Simulation summary

beta-Si3N4 (space group P63/m), Mg on Si's site next to Ti on Si's site, net spin 0 μB at charge 0 and 1 μB at charge -1, in a metastable form at charge -1
functional: HISS + one-dimensional multiphonon theory with HSE06 coupling
remark: one vibration describes it poorly; the carrier changes its orbital on the way; other routes probably dominate; such values missed their lab check badly, and real capture can be far faster
direct nonradiative multiphonon hole capture cross section at T = 300 K, initial charge state -1: 1.3e-17 cm²

α-cristobalite SiO2(101) with 4.9 single silanols per nm², band of the O-H stretch of OH bonded to Si (one mode per cell) at the reacting site after the step O-SiMe3* + MoO2Cl2 → O-MoO2Cl* + SiMe3Cl (earlier: SiMe3(NMe2) binds at O-H and loses NMe2 as HNMe2), 1.6 nm² cell
functional: r2SCAN+rVV10
remark: the product may have lower forms
mean internuclear distance r of the bonds taking part in the stretch: 0.960 Å
bond-projected interatomic force constant in Cartesian coordinates: 50.4 eV/Å²

hcp Ru (10-12)[1-210] symmetric tilt grain boundary containing Ge, Ru substitutional site, 3.4 Å off the boundary plane, 1 solute/0.69 nm²
functional: DFT (r2SCAN)
remark: this method missed its lab check
E_seg vs. substitutional solute in bulk Ru (E_seg < 0: segregation favored): -0.08 eV

product complex (PC) for the ligand exchange NbH2F3(g) + SiH4(g) → NbH3F2(g) + SiH3F(g), spin multiplicity 1
functional: ωB97X-D3(BJ)
r(Nb–F) of the scissile bond: 2.44 Å
Nb–F Mayer BO (bond cleaved in the reaction): 0.12
r(Si–H) of the scissile bond: 2.89 Å
Si–H Mayer BO (bond cleaved in the reaction): 0.00
Nb–H separation for the bond created by the reaction: 1.74 Å
bond order (Mayer) of the Nb–H bond formed on going from reactants to products: 0.96

aqueous reaction in which the HO2⁻ anion oxidizes the silicon–germanium bond of the SiGe model cluster SiH2(GeH3)-GeH3, 1 extra explicit H2O, 1 M etchant, multistep oxidation
functional: DLPNO-CCSD(T)/CBS//B3LYP-D4 plus ωB97M-V/SMD solvation
remark: this method missed its lab check; with so few waters the separated reactants lie too high, so the etchant seems too reactive
ΔG(separated reactants → reactant complex) at 25 °C: 30.6 kJ/mol
first transition-state free energy referenced to the reactants at infinite separation (silicon–oxygen bond formation, 25 °C): 36.6 kJ/mol
free energy ΔG of the reaction intermediate referenced to infinitely separated reactants (adduct, 25 °C): 1.9 kJ/mol
TS2 free energy at 25 °C referenced to infinitely separated reactants (Ge-O bond making, Si-Ge and O-O bond breaking): 24.6 kJ/mol
G(product complex) − G(separated reactants) at 25 °C: -425.8 kJ/mol

wurtzite aluminum nitride, yttrium-yttrium pair (YAl–YAl), charge -1, spin 1/2, about Cs symmetry, nucleus: Al with 4 N at 1.85 to 1.90 Å, 3.18 Å from the atom with the most spin, mean of 2 alike
functional: hybrid DFT (HSE06)
remark: rough, as it's sensitive to the k-mesh; the isotropic part lacks core polarization
a_iso(²⁷Al): 20.5 MHz
b(²⁷Al) = (A_∥ − A_iso)/2: 0.67 MHz

hydroxylated (-111) face of monoclinic-phase HfO2 with singly coordinated OH at 2.3 nm⁻² and bridging OH at 2.3 nm⁻², band of the antisymmetric Hf-O stretch of O bonded to three Hf and Mo (mixed with the Mo-O stretch of OH bonded to Hf and Mo; the 3rd highest in wavenumber of 3 such; one mode per cell) at the reacting site after the step O-MoF5* + H2O → O-MoF4(OH)* + HF (earlier: MoF6 binds at O-H and loses F as HF), supercell cross-section 1.3 nm²
functional: DFT-PBEsol
remark: such values missed their lab check in r2SCAN+rVV10; other bonds also changed, which the equation doesn't show; the product may have lower forms; less sure, as it couples to atoms that were held
harmonic frequency: 459 cm⁻¹

free-standing 2H-MoS2 monolayer with an Re interstitial inside the layer
functional: hybrid DFT (HSE06)
remark: the same atoms are lower as another defect; a hybrid suits the metal reservoir poorly; not checked against measurements
q = 0 formation energy w.r.t. hcp Re: 5.32 eV

B-for-Si substitution at the Si-terminated NiSi2(111)/Ta-terminated TaN(0001) (WC-type) CSL interface, solute in place of Si, 2.6 Å away from the interface plane, areal density one solute per 0.88 nm², 7:12 cell matching, rotation angle 10.9°, TaN in-plane strains of -1% and -1%
functional: DFT (r2SCAN)
remark: not checked against measurements; an idealized interface, with no sites tried inside the TaN
E_seg relative to a substitutional site in bulk NiSi2 (negative if bound): 0.22 eV

adsorbed CH3CH2OH on a molybdenum (110) surface already covered with 1.7 ethylbenzene molecules per square nanometer, 1.75 nm² cell, PhEt: ethylbenzene
functional: rev-vdW-DF2
remark: the search may have missed a lower arrangement of the layer
total net Bader charge summed over the adsorbate atoms: -0.08 e
work function shift upon adsorption: -0.21 eV
largest harmonic frequency of the adsorbed species: 3293 cm⁻¹

the reaction Hf(NH2)CpCl3* → HfCp(NH)Cl3* + H* on Hf/N-terminated HfN(100)
functional: RPBE//rev-vdW-DF2
remark: this method puts whole depositions too far uphill
energy of reaction with all species adsorbed separately: -0.85 eV

GaAs (space group F-43m), Bi on As's site at the Ga core of the Lomer edge dislocation, Burgers vector 1/2⟨110⟩, line along ⟨110⟩, glide plane (001), core structure: 5/7 ring, one defect per 16.0 Å of line
functional: dielectric-dependent r2SCAN hybrid on r2SCAN geometries
remark: the same calculation in r2SCAN missed its lab check in Si; the crystal between the cell's cores is strongly sheared
defect–dislocation binding energy for q = 0, positive for attraction: 1.11 eV

In-Ga-Zn oxide (amorphous, 1:2:1 metal atomic ratio), O atom (bonded to 1 In, 1 Ga and 1 Zn; 3.52 Å from the defect) at interstitial H (charge +1; as a hydroxyl; nearest metals Ga at 2.4 Å, Ga at 2.5 Å, In at 2.6 Å, Ga at 2.7 Å and In at 3.0 Å)
functional: HSE06 on r2SCAN geometries
remark: such values missed their lab check; a learned potential made the glass
¹⁷O quadrupole coupling C_Q (eQV_zz/h): 5.69 MHz

F-terminated α-Al2O3(0001) (15.3 F/nm²), ligand transfer F* + BI3 → I* + BFI2, which hands I to a top Al atom (originally bonded to 3 O and 3 F), 1.37 nm^2 surface supercell
functional: rev-vdW-DF2//r2SCAN+rVV10
remark: not checked against measurements; a surface atom is also pulled from its site
E(adsorbed products) − E(separated reactants): 1.49 eV

TaB2 (space group P6/mmm), Bi migration by the vacancy mechanism, on Ta's site, paired with a vacancy of Ta
functional: RPBE on r2SCAN geometries
remark: the same calculation in r2SCAN missed its lab check
activation energy of diffusion at a fixed vacancy concentration: 5.33 eV

reactant complex (RC) for the ligand-exchange reaction AlHCl2 + BH3 → AlH2Cl + BH2Cl in the gas phase, spin multiplicity 1
functional: ωB97X-D3(BJ)
B–Cl separation for the bond created by the reaction: 3.62 Å
bond order (Mayer) of the B–Cl bond formed on going from reactants to products: 0.00

the reaction AlH3(N(CH3)3)* → AlH2(N(CH3)3)* + H* on Al-terminated Al3Ta(110) precovered with 17.2 Al per nm², 1.4 nm² cell
functional: rev-vdW-DF2
aluminum-hydrogen distance in the activated complex (bond being broken): 2.48 Å
magnitude of the imaginary vibrational wavenumber at the saddle point, slab kept rigid: 264 cm⁻¹
net charge on the adsorbate at the saddle point (Bader partitioning): -1.24 e
zero-point energy contribution to the forward activation barrier: -0.05 eV

bare hexagonal La2O3(0001), ordered monolayer of the phosphonic acid C10H6F17O3P (R-PO(OH)2 → RPO3H* + H*, R = 1H,1H,2H,2H-perfluorodecyl, H* on a surface anion), 2.49 molecules per nm², 1 per cell
functional: rev-vdW-DF2
remark: this kind of calculation missed its lab check; such tilts were far too large; protons moved, so the layer isn't quite the equation's product; includes a rearrangement of the surface
tilt angle of the tails relative to the surface normal: 52 deg

α-gallium(III) nitride, iron-nitrogen pair (Fe_Ga–N_i), charge 0, spin 2, about Cs symmetry, nucleus: N with 1 N at 1.31 Å, 1 Fe at 1.77 Å and 1 Ga at 1.86 Å, part of the defect, 1.77 Å from the atom with the most spin
functional: r2SCAN on HSE06 geometries
remark: in a test radical the isotropic part was over 25% off the all-electron value
¹⁴N isotropic hyperfine coupling constant: 4.10 MHz
dipolar hyperfine coupling T of ¹⁴N (A∥ = A_iso + 2T): 4.88 MHz

Si2N2O (space group Cmc21), Bi on Si's site, net spin 0 μB at charge +1 and 1 μB at charge 0
functional: DD-r2SCAN + one-dimensional multiphonon theory with HSE06 coupling
remark: such values missed their lab check badly, and real capture can be far faster
direct nonradiative multiphonon hole capture cross section at T = 300 K, initial charge state 0: 8.1e-20 cm²

initially bare Al(100), after adsorbing 6.3 Br per nm², removal of one surface atom as AlBr3(g), 1.27 nm² cell
functional: r2SCAN+rVV10
remark: not checked against measurements; a rebuilt layer, which a real surface needn't reach; an upper bound
energy cost of removal at the easiest site found, with any ligands abstracted from the surface: 1.79 eV

ZnO in the flat-layer P6_3/mmc-type hexagonal structure (planarity imposed), cation sites 12.5% occupied by La and 6.25% vacant for charge neutrality, fully relaxed, single Zn39La6O48 SQS
functional: r2SCAN+rVV10
remark: not checked against measurements
E − E_wz: 137.2 meV per formula unit

gaseous MoCl5(OMe2), name: pentachloro(dimethyl ether)molybdenum
functional: binary-encounter-Bethe (BEB) theory on G0W0 levels//ωB97X-D3(BJ)
remark: not checked against measurements
Maxwellian electron-impact ionization rate coefficient at T_e = 2 eV: 6.9e-16 m³/s
Maxwellian electron-impact ionization rate coefficient at T_e = 3 eV: 6.1e-15 m³/s
Maxwellian electron-impact ionization rate coefficient at T_e = 5 eV: 4.2e-14 m³/s
Maxwellian electron-impact ionization rate coefficient at T_e = 10 eV: 2.2e-13 m³/s

adsorbate-free AlAs(110), reaction GaCl3(g) → GaCl2* + Cl* (dissociative adsorption; GaCl2 goes to the As atom and Cl to the Al atom) at two bonded surface atoms (bare Al and bare As), slab area 1.36 nm² per cell
functional: HSE06-D3(BJ)//r2SCAN+rVV10
remark: r2SCAN+rVV10 missed its lab check on barriers; the saddle may be that of another motion
transition-state energy above the adsorbed reactants: 0.69 eV
TS energy relative to isolated reactants: -2.24 eV

pristine CoSi2(111) terminated by a complete Si–Co–Si triple layer, intact adsorbed benzotriazole, areal coverage of 0.91 per square nanometer
functional: r2SCAN on r2SCAN+rVV10 geometries
work function of the adsorbate-covered surface: 3.44 eV

Si3H8* + Br* → SiH3SiH2SiH2* + HBr* on Si-terminated tetragonal WSi2(112) at a precoverage of 6.4 Br/nm², cell cross-section 1.24 nm^2
functional: r2SCAN+rVV10//rev-vdW-DF2
remark: the same calculation in rev-vdW-DF2 missed its lab check on clean surfaces' barriers; the surface itself rearranges; the layer rearranges into a lower form than its reference; the layer has a lower arrangement that the search missed; the barrier may be too high, as the path starts above the reactants' lowest state; the layer rearranges into a higher form than its reference, and a lower one may exist
reverse reaction barrier with respect to separately adsorbed products: 1.08 eV

an extra Cs atom in amorphous Si2N2O, charge +1, Fermi level at mid-gap, mean over cells' lowest sites
functional: DFT (r2SCAN)
remark: not checked against measurements; a learned potential made the glass; the guest binds to a flaw of the glass in some cells; the glass settled further in some cells
solution energy referenced to bulk Cs: -0.86 eV
E_sol vs. isolated Cs atom: -1.53 eV

aqueous [As(PO4)(OH)2]²⁻ ion, trigonal pyramidal, singlet, ligand bound by 1 phosphoryl O; ligand, in any protonation state: phosphate
functional: ωB97M-V/SMD//B3LYP-D4 with no outer waters
intrinsic atomic orbital partial charge on arsenic: 1.33 e
q_IAO(PO4 ligand): -2.27 e
average IAO charge per hydroxide ligand: -0.53 e
partial charge on the most positive H atom from intrinsic atomic orbital analysis: 0.365 e

aqueous SiF3-OSiH3 + HF2⁻ reaction (Si–O cleavage, SiO2 cluster model), 3 added explicit waters, c(etchant) = 1 mol/L, along the associative path
functional: LC-ωPBE-D3(BJ)/SMD//B3LYP-D4
remark: this method missed its lab check
G_rel of the Si–F bond-forming, H-transfer transition state TS1 (25 °C, zero at separated reactants): 24.8 kJ/mol

bare Ge(111), with adatoms and rest atoms (2×2), etch step PF3(g) → F (on 1 Ge) + PF2 (on 1 Ge) (PF3 breaking its P-F bond), supercell cross-section 1.66 nm²
functional: RPBE//r2SCAN+rVV10
remark: not checked against measurements
reactant adsorption energy (negative if bound): 0.13 eV
reaction energy from separated reactants to product: 0.17 eV

clean Cu(111) surface, surface Cu atom (bonded to 9 Cu, and to Sb of the adsorbate; level with the adsorbate-free surface's top heavy atom; one of 3 alike) beside reacted SbBr3 (split into Sb (on Cu) and 3 × Br (on Cu)), areal coverage of 1.14 per square nanometer
functional: r2SCAN on r2SCAN+rVV10 geometries
remark: other products may be lower
Cu Bader charge (ground state): -0.09 e
Bader atomic charge q(Cu) in the core-hole final state, hole charge counted: 0.42 e
CLS_max − CLS_min for Cu 2p3/2 over like atoms (initial state): 0.09 eV

interstitial hydrogen in amorphous indium–gallium–tin–zinc oxide, In:Ga:Sn:Zn = 2:1:1:2, mean of the samples
functional: HSE06 + transition-state theory with r2SCAN prefactors
remark: a learned potential made the glass; the activation energy is too high, to judge by measurements on In-Ga-Zn oxides
activation energy for defect diffusion (charge +1, 100–400 °C): 1.30 eV